[PBEsol] Heusler MnFe2Si, +1.2% shear strain between [110] and [001] (remark: without LO-TO splitting): highest phonon wavenumber at q = 0 (without LO–TO splitting) = 360 cm⁻¹
[PBEsol] monoclinic Li2BiSbTe4 (P2/m, #10) (remark: without LO-TO splitting): highest phonon wavenumber at q = 0 (without LO–TO splitting) = 216 cm⁻¹